Relaxed structures from a DFT study of these cases:
- solid Ce(C13H28N3)3 (C13H28N3 has SMILES CC(C)N=C([N-]C(C)C)N(C(C)C)C(C)C); molecular crystal
- gaseous Ce(C13H28N3)3 (C13H28N3 has SMILES CC(C)N=C([N-]C(C)C)N(C(C)C)C(C)C)

They can include metastable forms, forms that only their symmetry keeps from distorting, and reference structures, such as a clean host or a free molecule. Many lattices were held, and may come from another functional.

The crystal (Ce(C13H28N3)3), relaxed in rev-vdW-DF2 with the lattice free:
{"group": "P2_1/c", "cell": {"a": 13.298, "b": 19.617, "c": 18.718, "beta": 111.29}, "sites": [["C", "4e", 0.0024, 0.0513, 0.5883], ["C", "4e", 0.0025, 0.7245, 0.1954], ["C", "4e", 0.0242, 0.055, 0.2323], ["C", "4e", 0.0304, 0.0068, 0.1695], ["C", "4e", 0.0403, 0.5342, 0.4094], ["C", "4e", 0.0682, 0.6117, 0.7097], ["C", "4e", 0.0827, 0.7297, 0.7562], ["C", "4e", 0.1022, 0.7422, 0.3365], ["C", "4e", 0.1096, 0.148, 0.5631], ["C", "4e", 0.1155, 0.0761, 0.5964], ["C", "4e", 0.154, 0.1665, 0.0027], ["C", "4e", 0.1571, 0.6763, 0.5774], ["C", "4e", 0.158, 0.6065, 0.6151], ["C", "4e", 0.1819, 0.6308, 0.1212], ["C", "4e", 0.2428, 0.5595, 0.6038], ["C", "4e", 0.2461, 0.0229, 0.7119], ["C", "4e", 0.2619, 0.1503, 0.4333], ["C", "4e", 0.262, 0.5936, 0.8361], ["C", "4e", 0.263, 0.1817, 0.2291], ["C", "4e", 0.2695, 0.165, 0.0027], ["C", "4e", 0.2717, 0.6038, 0.7579], ["C", "4e", 0.2771, 0.5976, 0.1856], ["C", "4e", 0.3118, 0.2187, 0.8987], ["C", "4e", 0.3122, 0.5327, 0.045], ["C", "4e", 0.3272, 0.1004, 0.0433], ["C", "4e", 0.3361, 0.2335, 0.2854], ["C", "4e", 0.3371, 0.5569, 0.3995], ["C", "4e", 0.3416, 0.0032, 0.6226], ["C", "4e", 0.3524, 0.6605, 0.7609], ["C", "4e", 0.3634, 0.5138, 0.3404], ["C", "4e", 0.3785, 0.1735, 0.4748], ["C", "4e", 0.3799, 0.6403, 0.2022], ["C", "4e", 0.385, 0.2177, 0.7427], ["C", "4e", 0.4143, 0.7265, 0.5401], ["C", "4e", 0.4452, 0.0423, 0.8803], ["C", "4e", 0.4569, 0.1202, 0.4653], ["C", "4e", 0.4578, 0.736, 0.4205], ["C", "4e", 0.4647, 0.0075, 0.6646], ["C", "4e", 0.4967, 0.2198, 0.9939], ["Ce", "4e", 0.1558, 0.1208, 0.7938], ["H", "4e", 0.0059, 0.5007, 0.1116], ["H", "4e", 0.0106, 0.2436, 0.3627], ["H", "4e", 0.0119, 0.5846, 0.4202], ["H", "4e", 0.0255, 0.7405, 0.3469], ["H", "4e", 0.0312, 0.6715, 0.1993], ["H", "4e", 0.0333, 0.5853, 0.8801], ["H", "4e", 0.0407, 0.0006, 0.9557], ["H", "4e", 0.0463, 0.1074, 0.2226], ["H", "4e", 0.0516, 0.5506, 0.9724], ["H", "4e", 0.0575, 0.1493, 0.5019], ["H", "4e", 0.0589, 0.5555, 0.2677], ["H", "4e", 0.0757, 0.1839, 0.5939], ["H", "4e", 0.0765, 0.2241, 0.2974], ["H", "4e", 0.0784, 0.5832, 0.5845], ["H", "4e", 0.0789, 0.0383, 0.2895], ["H", "4e", 0.0922, 0.7085, 0.5823], ["H", "4e", 0.1064, 0.1245, 0.9669], ["H", "4e", 0.1078, 0.6006, 0.1097], ["H", "4e", 0.1137, 0.2149, 0.9789], ["H", "4e", 0.1154, 0.0056, 0.1731], ["H", "4e", 0.1241, 0.5397, 0.412], ["H", "4e", 0.1347, 0.6899, 0.3427], ["H", "4e", 0.1427, 0.67, 0.5158], ["H", "4e", 0.1463, 0.0409, 0.5628], ["H", "4e", 0.1533, 0.1608, 0.0611], ["H", "4e", 0.1589, 0.7258, 0.8817], ["H", "4e", 0.16, 0.7298, 0.7464], ["H", "4e", 0.1675, 0.6823, 0.1389], ["H", "4e", 0.1904, 0.1665, 0.5688], ["H", "4e", 0.1946, 0.2079, 0.1855], ["H", "4e", 0.1968, 0.6358, 0.0674], ["H", "4e", 0.2036, 0.188, 0.4385], ["H", "4e", 0.205, 0.5523, 0.8346], ["H", "4e", 0.225, 0.5309, 0.0119], ["H", "4e", 0.2256, 0.5544, 0.542], ["H", "4e", 0.2298, 0.144, 0.2582], ["H", "4e", 0.2342, 0.7035, 0.6041], ["H", "4e", 0.2347, 0.64, 0.8567], ["H", "4e", 0.2414, 0.5081, 0.6269], ["H", "4e", 0.2446, 0.1415, 0.372], ["H", "4e", 0.2486, 0.1021, 0.4588], ["H", "4e", 0.256, 0.5994, 0.2374], ["H", "4e", 0.279, 0.5977, 0.3714], ["H", "4e", 0.2842, 0.055, 0.0125], ["H", "4e", 0.3005, 0.5246, 0.4317], ["H", "4e", 0.3058, 0.5555, 0.7456], ["H", "4e", 0.3082, 0.1539, 0.1992], ["H", "4e", 0.3133, 0.0565, 0.6112], ["H", "4e", 0.3134, 0.21, 0.035], ["H", "4e", 0.3211, 0.1879, 0.6994], ["H", "4e", 0.325, 0.7098, 0.7753], ["H", "4e", 0.3254, 0.5798, 0.6299], ["H", "4e", 0.329, 0.0977, 0.1026], ["H", "4e", 0.3377, 0.5864, 0.0513], ["H", "4e", 0.3417, 0.5794, 0.8781], ["H", "4e", 0.3482, 0.6904, 0.5117], ["H", "4e", 0.3537, 0.5076, 0.0108], ["H", "4e", 0.3633, 0.6662, 0.7057], ["H", "4e", 0.3646, 0.6925, 0.2175], ["H", "4e", 0.3794, 0.7218, 0.0322], ["H", "4e", 0.3891, 0.702, 0.3915], ["H", "4e", 0.3911, 0.176, 0.5369], ["H", "4e", 0.4016, 0.5469, 0.3097], ["H", "4e", 0.4029, 0.2058, 0.3291], ["H", "4e", 0.4039, 0.6445, 0.1519], ["H", "4e", 0.4098, 0.0775, 0.9107], ["H", "4e", 0.4103, 0.5803, 0.4411], ["H", "4e", 0.411, 0.0979, 0.0455], ["H", "4e", 0.4275, 0.7114, 0.9098], ["H", "4e", 0.4311, 0.2459, 0.7137], ["H", "4e", 0.4322, 0.649, 0.8046], ["H", "4e", 0.4401, 0.1811, 0.7828], ["H", "4e", 0.4435, 0.0703, 0.4875], ["H", "4e", 0.4451, 0.1139, 0.4043], ["H", "4e", 0.4462, 0.7152, 0.6019], ["H", "4e", 0.4489, 0.6198, 0.2503], ["H", "4e", 0.4586, 0.6345, 0.0035], ["H", "4e", 0.4662, 0.072, 0.8377], ["H", "4e", 0.4719, 0.1658, 0.9873], ["H", "4e", 0.4799, 0.5207, 0.578], ["H", "4e", 0.4821, 0.2289, 0.1068], ["H", "4e", 0.4838, 0.0349, 0.7194], ["H", "4e", 0.497, 0.0431, 0.3232], ["H", "4e", 0.4987, 0.5357, 0.8708], ["N", "4e", 0.004, 0.0613, 0.8181], ["N", "4e", 0.0393, 0.6605, 0.7488], ["N", "4e", 0.1663, 0.6139, 0.6959], ["N", "4e", 0.186, 0.077, 0.677], ["N", "4e", 0.2646, 0.017, 0.7872], ["N", "4e", 0.2654, 0.1679, 0.9239], ["N", "4e", 0.2752, 0.2281, 0.8228], ["N", "4e", 0.2869, 0.5241, 0.1722], ["N", "4e", 0.3982, 0.2416, 0.4498]]}

A free molecule (39 C, 1 Ce, 84 H and 9 N atoms), relaxed in rev-vdW-DF2:
133
pbc="F F F"
H -2.834 -3.73 -0.424
H -3.734 -4.585 -1.703
H -2.924 -3.037 -2.058
H -1.743 -4.306 -4.031
H -2.547 -5.818 -3.536
H -0.775 -5.758 -3.67
H 1.348 -5.237 -3.447
H 2.785 -5.176 -2.392
H 1.958 -3.669 -2.863
H 0.12 -6.375 -0.001
H 1.716 -6.716 -0.708
H 0.26 -6.887 -1.707
H 3.189 4.753 -2.841
H 3.926 4.064 -4.306
H 4.917 4.318 -2.86
H 5.582 1.763 -3.044
H 4.518 1.61 -4.463
H 4.273 0.549 -3.051
H 4.163 5.103 -0.717
H 4.419 4.707 0.998
H 2.805 4.499 0.27
H 6.022 1.748 -0.72
H 6.293 3.128 0.372
H 6.09 3.408 -1.366
H -1.671 3.841 2.458
H -3.132 4.863 2.424
H -2.87 3.63 1.163
H -5.272 2.758 1.808
H -5.372 3.961 3.117
H -5.577 2.233 3.483
H -5.273 0.067 3.763
H -4.354 -1.254 4.53
H -4.157 -0.924 2.79
H -2.479 1.794 5.737
H -3.343 0.318 6.225
H -4.255 1.692 5.572
H 0.749 0.063 -3.339
H 0.871 -0.977 -4.793
H 1.668 -1.461 -3.27
H -2.654 -1.628 -3.653
H -1.632 -1.099 -5.016
H -1.839 -0.046 -3.592
H 1.923 -3.835 1.541
H 0.946 -4.262 2.972
H 1.311 -2.554 2.616
H -1.204 -1.969 2.631
H -1.511 -3.674 3.082
H -2.331 -2.958 1.666
H 0.346 3.979 0.21
H -1.128 3.243 -0.468
H -0.606 4.862 -1.018
H 0.374 2.633 -3.915
H -0.555 4.088 -3.454
H -1.114 2.47 -2.952
H 4.01 0.622 2.127
H 4.843 -0.91 1.733
H 3.096 -0.906 2.09
H 2.589 -2.049 -0.2
H 4.36 -2.108 -0.456
H 3.302 -1.343 -1.676
H 1.521 2.72 3.99
H 0.514 3.202 2.595
H 1.711 1.894 2.412
H -0.159 -0.608 4.572
H 1.07 0.529 5.191
H 1.342 -0.333 3.654
H -4.892 -0.761 -0.622
H -3.164 -0.787 -1.078
H -3.659 -1.298 0.554
H -3.964 2.893 -0.539
H -5.071 1.685 -1.244
H -3.353 1.714 -1.724
H -1.625 -5.703 -1.299
H 1.449 -4.308 -0.523
H 2.576 2.355 -3.211
H 3.996 2.348 0.622
H -3.337 3.176 4.154
H -2.228 -0.1 4.11
H -0.411 -2.776 -3.591
H -0.46 -4.404 0.906
H 1.467 3.846 -1.994
H 4.431 0.4 -0.354
H -0.819 1.801 4.158
H -4.401 1.016 1.087
N -0.355 -4.071 -1.503
N 3.361 2.4 -1.322
N -2.943 1.494 3.006
N -0.629 -1.679 -1.805
N -0.05 -2.44 0.255
N 1.007 1.874 -1.377
N 2.352 0.624 -0.033
N -0.74 0.802 2.302
N -2.329 1.063 0.699
C -2.841 -3.977 -1.496
C -1.661 -5.182 -3.369
C 1.799 -4.721 -2.586
C 0.727 -6.279 -0.915
C 3.918 4.016 -3.206
C 4.547 1.569 -3.361
C 3.885 4.402 0.083
C 5.743 2.793 -0.522
C -2.748 3.85 2.232
C -5.019 2.948 2.862
C -4.304 -0.454 3.773
C -3.315 1.126 5.478
C 0.771 -0.982 -3.694
C -1.729 -1.094 -3.919
C 1.066 -3.528 2.16
C -1.386 -2.982 2.232
C -0.25 3.865 -0.71
C -0.219 3.096 -3.112
C 3.908 -0.342 1.602
C 3.456 -1.491 -0.595
C 0.98 2.344 3.105
C 0.576 0.157 4.279
C -3.868 -0.579 -0.254
C -4.045 1.849 -0.875
C -1.593 -4.767 -1.891
C 0.908 -4.819 -1.337
C 3.558 2.591 -2.77
C 4.239 2.946 -0.271
C -3.505 2.851 3.109
C -3.146 0.509 4.088
C -0.5 -1.726 -3.257
C -0.217 -3.409 1.33
C 0.587 3.202 -1.814
C 3.589 -0.137 0.119
C -0.08 1.303 3.501
C -3.702 0.863 0.246
C -0.359 -2.732 -1.023
C 2.245 1.636 -0.911
C -2.008 1.134 1.999
Ce -0.107 0.063 -0.022
